Simulation summary

[GGA-PBEsol] Sc3PtZn3Si2 (P31m), neutral Xe interstitial, 27-atom cell: D(E) averaged from about 0.4 eV below to about 0.4 eV above E_F = 0.378 states/eV per atom
[HSE12] Ba4Ag3Cu (Pmm2): D(E) averaged from about 0.4 eV below to about 0.4 eV above E_F = 0.588 states/eV per atom
[HSE] TaW2MoSi8 (C2/m): D(E) averaged from about 0.4 eV below to about 0.4 eV above E_F = 0.169 states/eV per atom
[HSE12s] Ti2Ni (Fd-3m), point defect As_{Ni}, substituted fraction x = 1/8: D(E) averaged from about 0.4 eV below to about 0.4 eV above E_F = 0.580 states/eV per atom
[vdW-DF3-opt1] Pt9Cu2In (P4/mmm), neutral point defect V_{Pt} (site 3 of 4), calculated in a cell of 24 atoms: D(E) averaged from about 0.4 eV below to about 0.4 eV above E_F = 0.881 states/eV per atom
[HSE] D022 Pd3In, point defect Cu_{In}, substituted fraction x = 1/8: D(E) averaged from about 0.4 eV below to about 0.4 eV above E_F = 0.350 states/eV per atom
[GAM] Ti2NbPt3 (Imma): D(E) averaged from about 0.4 eV below to about 0.4 eV above E_F = 0.909 states/eV per atom, highest spin magnetic moment among all atomic sites = 0.000 μB
[HSE] ScRhCoIn (F-43m), point defect Ga_{In}, substituted fraction x = 1/8: D(E) averaged from about 0.4 eV below to about 0.4 eV above E_F = 0.199 states/eV per atom
[vdW-DF3-opt1] ScZr3Rh12 (P4/mmm), neutral point defect Zr_{Rh} (site 4 of 5), calculated in a cell of 32 atoms: D(E) averaged from about 0.4 eV below to about 0.4 eV above E_F = 0.831 states/eV per atom
[GGA-PBEsol] PtCu (I41/amd), neutral point defect V_{Cu}, calculated in a cell of 32 atoms: D(E) averaged from about 0.4 eV below to about 0.4 eV above E_F = 0.913 states/eV per atom
[rMS-RPBEl] WTlOBr4 (P-1), point defect S_{O}, substituted fraction x = 1/4: D(E) averaged from about 0.4 eV below to about 0.4 eV above E_F = 0.476 states/eV per atom
[LDA] NaSr2Ta3O9 (P-3m1), neutral point defect Sr_{Ta} (site 1 of 2), calculated in a cell of 45 atoms (remark: doubtful: the average over energy may be far from the value at the Fermi level itself, and can even change the other way): D(E) averaged from about 0.4 eV below to about 0.4 eV above E_F = 0.136 states/eV per atom